Within LAK, C_i in an m-HfO₂(010) stack between TiN(001) electrodes with 7.5 O/nm² in excess (0.7 Å from the electrode's outer plane at interface 1, 9.4×10¹³ per cm²) (remark: one site in one model; another form of the defect shifts it differently; only its sign was checked against measurements) is found to have a shift of the metal/oxide barrier for electrons (positive toward higher effective work function) of 0.02 eV.